* Cu at the Σ5 (310)[001] symmetric tilt grain boundary in fcc Ir, one solute atom per 0.94 nm²: GGA-PBEsol (remark: the same calculation in r2SCAN missed its lab check) solute segregation energy to the lowest-energy site from a substitutional site in bulk Ir (negative if bound) -0.23 eV